First-principles data

Bi2GeO5 (Cmc21, No. 36) by hybrid DFT (HSE06) -> calculated energy gap 3.8 eV; vs lab value: Bi2GeO5 (orthorhombic, Cmc21): optical gap 3.35 eV (powder, nanostructure, from absorption edge near 370 nm, nanosheet microflowers, UV-vis diffuse reflectance)
Sr-ended SrZrO3(010)/Rh(001) interface by r2SCAN+rVV10 -> interface spacing 2.26 angstrom
cubic TiPtGe(110)/cubic CdS(110) junction by r2SCAN+rVV10 -> work of separation (WoS) 2.03 J/m2, shortest nearest-neighbor distance across the interface 2.48 angstrom, interfacial dipole -0.200 eV
tetragonal In(101)/orthorhombic VB(001) junction, fit 4 by r2SCAN+rVV10 -> work of separation (WoS) 2.42 J/m2, shortest nearest-neighbor distance across the interface 2.33 angstrom, contact potential -0.00114 eV
P-6m2 ZrTe(10-10) on P21/m ZrTe3(001) by r2SCAN+rVV10 -> work of separation (WoS) 0.360 J/m2, shortest nearest-neighbor distance across the interface 3.92 angstrom, contact potential -0.217 eV
tetragonal WO3(001)/cubic SrMnO3(100) heterointerface by r2SCAN+rVV10 with HSE06 band edges -> valence band step from SrMnO3 to WO3 -0.572 eV, conduction band step from SrMnO3 to WO3 -0.859 eV
amorphous Si0.7Y0.3O1.85/4H-SiC by DFT (r2SCAN) (remark: a learned potential made the glass) -> gate insulator density ρ_ins 3.13 g/cc, high-frequency dielectric constant of the insulator 2.60
LuCoSn (Pnma) by DFT (r2SCAN) -> calculated energy gap 0.0 eV
Cmcm BaCu4S3(010) on Cmcm Ta3N5(001) by r2SCAN+rVV10 -> work of separation (WoS) 1.21 J/m2, shortest nearest-neighbor distance across the interface 1.95 angstrom, interfacial dipole -1.16 eV
cubic SmRh(110)/hexagonal YGa2(10-11) junction by r2SCAN+rVV10 -> work of separation (WoS) 2.27 J/m2, shortest nearest-neighbor distance across the interface 2.58 angstrom, contact potential -0.657 eV
NiGe/CdSe(0001) by r2SCAN with HSE06 band edges (remark: this method failed a lab check: a barrier's change between two contacts on one III–V crystal; this method failed a lab check: a barrier's change between two nitrides or other such compounds on Si or Ge) -> Schottky barrier Φn -0.0145 eV, Schottky barrier Φp 1.43 eV
tetragonal Cs2HgO2(001)/tetragonal CuGaS2(110) junction, fit 2 by r2SCAN+rVV10 -> work of separation (WoS) 0.179 J/m2, shortest nearest-neighbor distance across the interface 3.53 angstrom, interfacial dipole -0.989 eV
Pnnm CuSe2(010) on R-3 Zn2SiO4(11-20) by r2SCAN+rVV10 -> shortest nearest-neighbor distance across the interface 1.92 angstrom, interfacial dipole -1.16 eV
orthorhombic CaTiO3(010)/trigonal BaMg2As2(0001) heterointerface by r2SCAN+rVV10 with HSE06 band edges -> valence band step from BaMg2As2 to CaTiO3 -3.20 eV, conduction band step from BaMg2As2 to CaTiO3 -0.851 eV
ScOBr/SnSe vdW heterojunction by r2SCAN+rVV10 with HSE06 band edges -> conduction band step from SnSe to ScOBr -0.121 eV
cubic BAs(110)/cubic PbTe(100) heterointerface by r2SCAN+rVV10 with HSE06 band edges -> valence band step from PbTe to BAs 0.347 eV, conduction band step from PbTe to BAs 1.72 eV
orthorhombic PtGe2(110)/cubic HoHg(110) junction by r2SCAN+rVV10 -> work of separation (WoS) 2.00 J/m2, shortest nearest-neighbor distance across the interface 2.74 angstrom, contact potential 0.655 eV
Fm-3m TiN(100) on Immm CsS(010) by r2SCAN+rVV10 with HSE06 band edges (remark: this method failed a lab check: a barrier's change between two metals on one substrate) -> Schottky barrier Φn 0.967 eV, Schottky barrier Φp 1.74 eV
hexagonal Zr2InN(0001)/tetragonal BaS3(001) junction by r2SCAN+rVV10 -> shortest nearest-neighbor distance across the interface 2.51 angstrom, interfacial dipole 0.254 eV
NaF(001)/Zn(0001) interface by r2SCAN+rVV10 with HSE06 band edges -> Schottky barrier Φn 3.65 eV
trigonal Nd2O2S(0001)/cubic Si(111) heterointerface, fit 4 by r2SCAN+rVV10 with HSE06 band edges (remark: 4f levels left out) -> valence band step from Si to Nd2O2S -1.76 eV, conduction band step from Si to Nd2O2S 1.02 eV
cubic LiI(100)/cubic ScNiSb(100) heterointerface by r2SCAN+rVV10 with HSE06 band edges -> valence band step from ScNiSb to LiI -3.25 eV, conduction band step from ScNiSb to LiI 1.35 eV
SnO/GaGeTe vdW heterojunction by HSE06 with r2SCAN's spin-orbit shift -> calculated Eg(GaGeTe) 1.58 eV, calculated Eg(SnO) 3.96 eV
hexagonal Ho(10-10)/cubic Dy2O3(110) junction by r2SCAN+rVV10 -> shortest nearest-neighbor distance across the interface 2.14 angstrom, interfacial dipole 2.16 eV
BN/HfSSe vdW heterojunction by HSE06 with r2SCAN's spin-orbit shift -> calculated Eg(HfSSe) 1.41 eV, calculated Eg(BN) 5.65 eV
BeNi on amorphous Al2O3 by DFT (r2SCAN) (remark: a learned potential made the glass) -> work function of the metal surface exposed by separating the interface 4.28 eV, work of separation W_sep without relaxation 2.21 J/m2
Yb/ZnTe(110) by DFT (r2SCAN) -> interface energy per unit area -3.64 J/m2
P6/mmm SrPd5(0001) on Fm-3m Pd(111) by r2SCAN+rVV10 -> work of separation (WoS) 3.45 J/m2, shortest nearest-neighbor distance across the interface 2.70 angstrom, contact potential -0.277 eV
cubic Al(100)/cubic Bi4Ge3O12(100) junction by r2SCAN+rVV10 -> shortest nearest-neighbor distance across the interface 1.75 angstrom, interfacial dipole -0.674 eV
Ru(0001) on CaF2(110) (fluorite structure) by r2SCAN+rVV10 (remark: this method failed a lab check: a work of adhesion's change between two substrates) -> interfacial cleavage energy 0.580 J/m2, metal–substrate work of adhesion Wa (not exceeding 2σ_metal) 0.581 J/m2, Young contact angle θY 145 deg
orthorhombic FeAl3Si2(001)/tetragonal GeO2(100) junction, fit 2 by r2SCAN+rVV10 -> shortest nearest-neighbor distance across the interface 1.78 angstrom, interfacial dipole -1.17 eV
hexagonal Be(0001)/orthorhombic Cr3C(010) junction by r2SCAN+rVV10 -> work of separation (WoS) 4.70 J/m2, shortest nearest-neighbor distance across the interface 2.10 angstrom, contact potential 0.717 eV